Simulation summary

## Sn₃In (Fm3̄m), -0.8% uniaxial strain parallel to [111]
PBEsol results
remark: doubtful
⟨v_F⟩: 10.72 10⁵ m/s

## CoAl3 (Pm-3m), +3% uniaxial strain along [111]
r2SCAN results
remark: doubtful
⟨v_F⟩: 5.692 10⁵ m/s

## Al₃Ir (R3̄m), -1.6% uniaxial strain parallel to [11̄00]
vdW-DF-cx results
remark: doubtful
⟨v_F⟩: 6.344 10⁵ m/s

## PtCu (P4/mmm), under an applied pressure of 4.5 GPa
vdW-DF2 results
⟨v_F⟩: 4.316 10⁵ m/s

## GaIn₃ (Cmmm), -4.5% biaxial strain in (100), no Poisson relaxation
PBE results
remark: doubtful
⟨v_F⟩: 11.71 10⁵ m/s

## SbTe (P63/mmc)
AM05 results
⟨v_F⟩: 5.116 10⁵ m/s

## rock-salt CdTe, under biaxial strain of +1% in the (001) plane
PBEsol results
⟨v_F⟩: 5.505 10⁵ m/s
strain energy: 1.642 meV/atom
half-trace of the in-plane stress tensor (compression negative): 1.068 GPa

## TiS₂ (P3̄m1), under biaxial strain of +1.5% in the (0001) plane
LDA results
⟨v_F⟩: 3.512 10⁵ m/s
strain energy: 4.218 meV/atom
half-trace of the in-plane stress tensor (compression negative): 2.650 GPa

## CuNiHf₂ (Amm2), +1.6% biaxial strain in (010), no Poisson relaxation
PBEsol results
⟨v_F⟩: 2.109 10⁵ m/s
strain energy: 7.829 meV/atom

## CdSe (Fm-3m)
LDA results
⟨v_F⟩: 4.486 10⁵ m/s
G_H: 36.90 GPa
Hill Young's modulus E_H: 95.99 GPa
C11: 155.1 GPa
C12: 42.97 GPa
C44: 27.72 GPa
experiment: CdSe (P63mc): shear modulus 15.3 GPa, Young's modulus 42 GPa

## InCuPt₂ (P4/mmm), +2% strain along [100], no Poisson relaxation
PBE results
remark: doubtful
⟨v_F⟩: 5.620 10⁵ m/s

## delta-WN (P-6m2), +1% biaxial strain in the (0001) plane
PBE results
⟨v_F⟩: 6.948 10⁵ m/s
strain energy: 3.323 meV/atom
half-trace of the in-plane stress tensor (compression negative): 6.024 GPa

## TaAgP₂ (R3̄m), under an applied pressure of 5 GPa
PBEsol results
⟨v_F⟩: 4.055 10⁵ m/s

## TaN (P6₃/mmc), at the lattice parameters of MoN
WC results
remark: doubtful
⟨v_F⟩: 4.930 10⁵ m/s

## BaPtSb (P-6m2)
PBEsol results
remark: doubtful
⟨v_F⟩: 4.398 10⁵ m/s

## double hexagonal close-packed La, initially P63/mmc
PBE results
remark: doubtful
⟨v_F⟩: 2.340 10⁵ m/s